DFT results

[r2SCAN ΔSCF on r2SCAN+rVV10 geometries] OH-terminated amorphous HfO2 (6.7 OH nm⁻²), surface O atom (bonded to H and Hf, and to Hf of the adsorbate; accepting an H bond from O; 2.1 Å below the adsorbate-free surface's top heavy atom) beside the adsorbed product of the step O-Hf(NMe2)3* + H2O → O-Hf(NMe2)2(OH)* + HNMe2 (earlier: Hf(NMe2)4 binds at O-H and loses NMe2 as HNMe2), areal coverage of 0.84 per square nanometer (remark: its lab check passed, but had no case like this; one small patch, and a learned potential made the glass; the product may have lower forms): O 1s binding energy (referenced to the vacuum level of the adsorbate-free surface, calibrated to one measured line) = 536.21 eV, O 1s binding energy shift relative to the substrate peak = 1.86 eV, O 1s core-level shift excluding final-state screening, relative to the same line of the substrate = 0.96 eV, relaxation contribution to the O 1s chemical shift with respect to the substrate peak = 0.90 eV
[r2SCAN ΔSCF on r2SCAN+rVV10 geometries] α-cristobalite SiO2(101) with OSiMe3 and OH coverages of 2.4 and 2.4 nm⁻², O atom (in C5H5F3O2; bonded to H and C; donating an H bond to O) of reacted trifluoroacetylacetone (enol) (turned into C6H8F3O2 (with CH3 from the slab, on Si)), areal coverage of 0.61 per square nanometer (remark: its lab check passed, but had no case like this; one of several forms of this termination; other products may be lower): O 1s binding energy (referenced to the vacuum level of the adsorbate-free surface, calibrated to one measured line) = 538.15 eV, O 1s binding energy shift relative to the substrate peak = 0.88 eV, O 1s core-level shift excluding final-state screening, relative to the same line of the substrate = 0.56 eV, relaxation contribution to the O 1s chemical shift with respect to the substrate peak = 0.32 eV